Calculated properties

H₂PO₄⁻ attack on a Ga(OH)₂(H₂O)-NHGa(OH)₂(H₂O) cluster representing GaN with Ga–N bond rupture in aqueous medium, 3 additional explicit water molecules, 1 M etchant, pathway in which the metal first binds the incoming group
functional: ωB97M-V/C-PCM//B3LYP-D4
remark: this method missed its lab check; includes the metal's uptake of water; the metal may hold too few waters; forms with a further bridge, which can be much lower, were left out
free energy of the Ga–O bond-forming transition state TS1 relative to the isolated reactants at 25 °C: -13.5 kJ mol⁻¹

Ga-N bond breaking by F⁻(aq) in GaN modeled as a Ga(OH)₂(H₂O)-NHGa(OH)₂(H₂O) cluster, 3 additional explicit water molecules, 1 M etchant, pathway in which the metal first binds the incoming group
functional: ωB97M-V/C-PCM//B3LYP-D4
remark: this method missed its lab check; includes the metal's uptake of water; the metal may hold too few waters; forms with a further bridge, which can be much lower, were left out
free energy of the Ga–F bond-forming transition state TS1 relative to the isolated reactants at 25 °C: 8.2 kJ mol⁻¹